PBEsol run on OH-terminated α-cristobalite SiO2(101) with 4.9 single Si-OH groups per nm², band of the Hf-N stretch of NH bonded to Hf and N (mixed with the motion of the slab's own bonds; one mode per cell) at the reacting site after the step O-HfCl3* + Me2NNH2 → O-HfCl2(NHNMe2)* + HCl (earlier: HfCl4 binds at O-H and loses Cl as HCl), 1.6 nm² cell (remark: the product may have lower forms) finished: average length of the bonds undergoing the stretching vibration = 1.996 angstrom